Simulation summary

Q: What does r2SCAN give for Ni4Pd4Te (I4/mmm)?
A: The shear modulus of elasticity is 43 GPa and the E is 119 GPa.

Q: What does r2SCAN give for VCo3Be2 (Pmma)?
A: The shear modulus of elasticity is 129 GPa and the E is 318 GPa.

Q: What does r2SCAN give for Hf2TeBr2 (P63/mmc)?
A: The shear modulus of elasticity is 16 GPa and the E is 40 GPa.

Q: What does r2SCAN give for Mo3MnIr12 (P-6m2)?
A: The shear modulus of elasticity is 183 GPa and the E is 466 GPa.